transition-state theory on r2SCAN+rVV10 (no better than guessing on published processes) run on bare TiN(100) versus amorphous Si3N4 with 4.3 NH2 and 4.3 NH per nm², initial uptake of tricarbonyl(trimethylenemethane)ruthenium after the inhibitor HCOOH (100 Pa; a full layer wherever it stays), precursor at 10 Pa (remark: this method missed its lab check on sticking probabilities; first steps on ideal surfaces, not a film's selectivity; one patch of a glass that a learned potential made; the limits are for a further step that takes 1 s or no time; the slab has a lower form; this approach missed its lab check on selectivity; uptake on Si3N4 is rough; uptake on TiN(100) is rough) finished: lower bound on log10 of the TiN(100):Si3N4 uptake-rate ratio at 150 °C = -11.7, lower bound on log10 of the TiN(100):Si3N4 uptake-rate ratio at 250 °C = -9.5, lower bound on log10 of the TiN(100):Si3N4 uptake-rate ratio at 350 °C = -7.9, upper limit of lg(R_TiN(100)/R_Si3N4) at T = 150 °C = -3.2, upper limit of lg(R_TiN(100)/R_Si3N4) at T = 250 °C = -0.6, upper limit of lg(R_TiN(100)/R_Si3N4) at T = 350 °C = -0.5